First-principles data

1. wurtzite Al0.75Sc0.25N with substitutional Ca (4.17% of cations) and substitutional O (4.17% of anions), no applied stress, one SQS realization with cell contents Al34Sc12Ca2N46O2, uniformly poled (one domain): r2SCAN meta-GGA (remark: not checked against measurements) piezoelectric constant e33 2.15 C/m2, piezoelectric constant e31 -0.69 C/m2, piezoelectric constant e15 -0.28 C/m2, thin-film piezoelectric stress constant e31,f (clamped) -1.81 C/m2
2. alpha-quartz silicon(IV) oxide, O self-interstitial, total magnetic moment 1 μB for q = -1 and 0 μB for q = -2, metastable configuration at q = -1: HSE06 + one-dimensional multiphonon theory (remark: the repulsion is overstated; depends on where the coupling is taken; such values missed their lab check badly, and real capture can be far faster) σn(T = 300 K) for direct multiphonon capture of an electron at a defect of charge -1 2.3e-21 cm², σn(T = 150 K) for direct multiphonon capture of an electron at a defect of charge -1 3.4e-23 cm², σn(T = 450 K) for direct multiphonon capture of an electron at a defect of charge -1 2.1e-20 cm², electron capture coefficient Cn at room temperature by direct multiphonon capture, initial charge state -1 3.8e-14 cm³/s, local Arrhenius activation energy of the electron-capture cross-section σn at about 300 K, trap charge -1 before capture 0.15 eV
3. (110) surface of niobium carrying 3.3 F per nm² on the terrace, etch step *NbOF + *F → NbOF2(g) (the Nb is an adatom, and takes F from the terrace), A = 1.23 nm² per surface cell: rev-vdW-DF2//r2SCAN+rVV10 (remark: not checked against measurements; its electronic state is in doubt; the product is barely a minimum) reaction energy excluding product desorption 0.52 eV
4. amorphous In-Ga mixed oxide with a molar In-to-Ga ratio of 1:2, In atom (neighbours O at 2.08, 2.10, 2.11, 2.14 and 2.25 Å; nearest metal Ga at 2.98 Å; 4.78 Å from the defect) at an O vacancy holding two H (charge +1; as H2; the missing O was bonded to 4 Ga; nearest metals Ga at 1.9 Å, Ga at 2.2 Å, Ga at 2.3 Å, Ga at 2.3 Å and Ga at 3.3 Å): r2SCAN meta-GGA (remark: a learned potential made the glass; this form is never the stable one in HSE06) l = 0 component of the spin population in the atom's PAW augmentation sphere 0.004 electrons, p-electron spin moment of the atom within its PAW sphere 0.002 electrons, d-projected spin population within the atomic PAW sphere 0.001 electrons